Simulation summary

r²SCAN run on AuIn₂SnBi(112̄0) surface in P3m1, 9.0 Å film finished: work function = 4.13 eV
r²SCAN+D3(BJ) run on CuSn2As3 in Cc, (010) surface, 12.4 Å film finished: work function = 4.57 eV
r²SCAN+rVV10 run on BaLaSi2 in Cmcm, (100) surface, 11.4 Å film finished: work function = 3.07 eV
BEEF-vdW run on Fe₂Ir(100) surface in C2/m, 4.2 Å film finished: work function = 4.85 eV
PBEsol run on Ti3Sn, (110) film, about 10 Å thick finished: work function = 4.59 eV
PBEsol run on Sr₂AgGa(110) surface in P4/mmm, 8.1 Å film finished: work function = 2.99 eV
r²SCAN run on BaAuAgGe2 in I-4m2, (100) surface, 9.1 Å film finished: work function = 3.66 eV
HSE06 run on HfVGa, (100)-cut slab, about 9 Å thick (on the ordered crystal's own axes) finished: work function = 3.89 eV
r²SCAN run on SrAgAl₂Si(010) surface in Imm2, 6.6 Å film finished: work function = 3.70 eV
r²SCAN run on SrCaNi₃(112̄0) surface in P3m1, 6.0 Å film finished: work function = 3.04 eV
r²SCAN run on Au₂Cu, (001)-cut slab, about 11 Å thick, with Ag for the outermost Au finished: work function = 4.28 eV
PBEsol run on MoCo₂, (001)-cut slab, about 8 Å thick ({0001} on the underlying hexagonal axes) finished: work function = 4.95 eV